orthorhombic CoRu (Pmma, No. 51) by r²SCAN -> mean on-site interatomic force constant (IFC) for Co 155 N/m, mean on-site interatomic force constant (IFC) for Ru 216 N/m
rhombohedral Ba7Sc(BO3)6 (R-3, No. 148) by r²SCAN -> mean on-site interatomic force constant (IFC) for Ba 83 N/m, mean on-site interatomic force constant (IFC) for Sc 199 N/m, mean on-site interatomic force constant (IFC) for B 560 N/m, mean on-site interatomic force constant (IFC) for O 261 N/m
MnSeO4 (Cmcm) by r2SCAN+U -> mean on-site interatomic force constant (IFC) for Mn 127 N/m, mean on-site interatomic force constant (IFC) for Se 927 N/m, mean on-site interatomic force constant (IFC) for O 256 N/m
monoclinic Rb3MnO3 (P21/c, No. 14) by r2SCAN+U -> mean on-site interatomic force constant (IFC) for Rb 47 N/m, mean on-site interatomic force constant (IFC) for Mn 314 N/m, mean on-site interatomic force constant (IFC) for O 131 N/m
ZnNiP2O7 (P-1) by r2SCAN+U -> mean on-site interatomic force constant (IFC) for Zn 124 N/m, mean on-site interatomic force constant (IFC) for Ni 197 N/m, mean on-site interatomic force constant (IFC) for P 1013 N/m, mean on-site interatomic force constant (IFC) for O 368 N/m
orthorhombic CrSbS3 (Pnma, No. 62) by r2SCAN+rVV10 -> mean on-site interatomic force constant (IFC) for Cr 188 N/m, mean on-site interatomic force constant (IFC) for Sb 122 N/m, mean on-site interatomic force constant (IFC) for S 131 N/m
rhombohedral Te4O9 (R-3, No. 148) by r2SCAN+rVV10 -> mean on-site interatomic force constant (IFC) for Te 466 N/m, mean on-site interatomic force constant (IFC) for O 214 N/m
tetragonal Tl5Hg2I4Br5 (I4/mcm, No. 140) by r2SCAN+rVV10 -> mean on-site interatomic force constant (IFC) for Tl 22 N/m, mean on-site interatomic force constant (IFC) for Hg 67 N/m, mean on-site interatomic force constant (IFC) for I 47 N/m, mean on-site interatomic force constant (IFC) for Br 39 N/m
CsCdAsO4 (P21/m) by r²SCAN -> mean on-site interatomic force constant (IFC) for Cs 36 N/m, mean on-site interatomic force constant (IFC) for Cd 125 N/m, mean on-site interatomic force constant (IFC) for As 769 N/m, mean on-site interatomic force constant (IFC) for O 230 N/m
perovskite SrCeO3 by r²SCAN -> mean on-site interatomic force constant (IFC) for Sr 103 N/m, mean on-site interatomic force constant (IFC) for Ce 295 N/m, mean on-site interatomic force constant (IFC) for O 111 N/m
rhombohedral Bi2MgMnO6 (R3, No. 146) by r2SCAN+U -> mean on-site interatomic force constant (IFC) for Bi 168 N/m, mean on-site interatomic force constant (IFC) for Mg 170 N/m, mean on-site interatomic force constant (IFC) for Mn 444 N/m, mean on-site interatomic force constant (IFC) for O 173 N/m
orthorhombic RbSr4(BO3)3 (Ama2, No. 40) by r²SCAN -> mean on-site interatomic force constant (IFC) for Rb 54 N/m, mean on-site interatomic force constant (IFC) for Sr 132 N/m, mean on-site interatomic force constant (IFC) for B 598 N/m, mean on-site interatomic force constant (IFC) for O 280 N/m
rhombohedral SrZnCr2O8 (R-3, No. 148) by r²SCAN -> mean on-site interatomic force constant (IFC) for Sr 46 N/m, mean on-site interatomic force constant (IFC) for Zn 122 N/m, mean on-site interatomic force constant (IFC) for Cr 1004 N/m, mean on-site interatomic force constant (IFC) for O 269 N/m
orthorhombic SbOF3 (P212121, No. 19) by r²SCAN -> mean on-site interatomic force constant (IFC) for Sb 689 N/m, mean on-site interatomic force constant (IFC) for O 282 N/m, mean on-site interatomic force constant (IFC) for F 160 N/m
triclinic Sr2P2TeO9 (P-1, No. 2) by r²SCAN -> mean on-site interatomic force constant (IFC) for Sr 97 N/m, mean on-site interatomic force constant (IFC) for P 1008 N/m, mean on-site interatomic force constant (IFC) for Te 389 N/m, mean on-site interatomic force constant (IFC) for O 310 N/m
hexagonal Dy(OH)3 (P63/m) by r²SCAN -> mean on-site interatomic force constant (IFC) for Dy 244 N/m, mean on-site interatomic force constant (IFC) for O 377 N/m, mean on-site interatomic force constant (IFC) for H 285 N/m